Computed values

* LiAuSn (P63/mmc, no. 194): DFT (LDA) (remark: doubtful: it includes the strain energy of another functional's geometry) formation energy per atom -0.49 eV/atom
* LaRh3B2 (P6/mmm, no. 191): DFT-PBEsol formation energy per atom -0.70 eV/atom
* TiMoN (R3m, no. 160): DFT (r2SCAN) formation energy per atom -0.87 eV/atom
* WMoC (R3m, no. 160): WC (remark: doubtful: it includes the strain energy of another functional's geometry) formation energy per atom -0.09 eV/atom
* RbInSe2 (R-3m, no. 166): PET-OMAD-S (machine-learned potential) formation energy per atom -0.83 eV/atom
* HfWN (P3m1): SevenNet-0 (machine-learned potential) formation energy per atom -0.76 eV/atom
* NbGe3 (I4/mmm): DFT-PBEsol formation energy per atom 0.06 eV/atom
* WSiAs (P4/nmm, no. 129): PET-OMAD-S (machine-learned potential) formation energy per atom -0.17 eV/atom
* ordered Cs0.75Rb0.25Br (Pm-3m, no. 221): DFT-PBEsol formation energy per atom -1.90 eV/atom
* Ti2PtAl (P4/mmm, no. 123): DFT-PBE (remark: doubtful: it includes the strain energy of another functional's geometry) formation energy per atom -0.59 eV/atom
* TaHfC2 (P4/mmm, no. 123): rSCAN (remark: doubtful: it includes the strain energy of another functional's geometry) formation energy per atom -0.97 eV/atom
* Cu3AgBr4 (Pm-3m, no. 221): DFT-PBEsol formation energy per atom -0.20 eV/atom